Calculated properties

compound & system & method & Voronoi spin population of the atom [electrons] & s contribution to the site's PAW-sphere spin magnetisation [electrons] & p-projected spin magnetization within the atom's PAW sphere [electrons] \\
\hline
4H-SiC & complex of antisite C on the Si sublattice and a vanadium-for-Si substitution, 4H polytype, charge -1, spin 1, on the quasi-cubic site of Si and the quasi-cubic site of Si, about C1 symmetry, nucleus: Si with 4 C at 1.85 to 1.91 Å, 3.17 Å from the atom with the most spin & HSE06 & 0.008 & 0.003 & 0.004 \\